DFT results

The (11-20) surface of rhombohedral ordered Mg0.25Cd0.75S0.5Se0.5 (R3m, no. 160) (8.4 Å film) was studied in r2SCAN+D3(BJ)-ATM, where its conduction band minimum below the vacuum level equals 3.96 eV.
Within SCAN+rVV10, the (11-20) surface of Mg2Cd3S3Te2 (R3m) (6.4 Å film) is found to have a conduction band minimum below the vacuum level of 3.67 eV.
Substitutional Te on the Se site (site 2 of 5) in a sheet of ordered W0.4Mo0.6Se2 (1 in 20) was studied in r2SCAN (remark: doubtful), where its conduction band minimum below the vacuum level equals 3.85 eV.
Within r2SCAN+D3(BJ)-ATM, the (110) surface of tetragonal RbAlO2 (I-42d, no. 122) (11.9 Å film) is found to have a conduction band minimum below the vacuum level of 1.31 eV.